Simulation summary

Formula  Space group  Method  Lowest optical-branch frequency at the BZ center (negative for an imaginary mode) [cm-1]
Nb3HfCN2  Imm2  PBEsol  141.6
ZnRh4Zr2Sc  R-3m  PBEsol  87.87
CuPd3Fe  Cmcm  EAM (force field)  86.95
GaNb  I4_1/amd  PBEsol  61.33